First-principles data

Q: What does HSE06 give for Ta on Hf's site next to interstitial H in monoclinic HfO2 [P21/c] (charge -1, spin 1/2, about C1 symmetry, nucleus: Ta with 1 H at 1.79 Å and 7 O at 2.07 to 2.31 Å, part of the defect and with the most spin)?
A: The net spin on the atom (in its Voronoi cell) is 0.708 electrons, the net s spin on the atom (in its PAW sphere) is 0.078 electrons, the net p spin on the atom (in its PAW sphere) is 0.001 electrons, the net d spin on the atom (in its PAW sphere) is 0.706 electrons and the net f spin on the atom (in its PAW sphere) is 0.001 electrons.

Q: What does r²SCAN on HSE06 geometries give for silver replacing silicon in 3C-silicon carbide [No. 216] (3C polytype, charge 0, spin 3/2, about Td symmetry, nucleus: C with 4 Si at 1.88 to 1.89 Å, 4.78 Å from the atom with the most spin, mean of 12 alike)?
A: The net spin on the atom (in its Voronoi cell) is 0.039 electrons.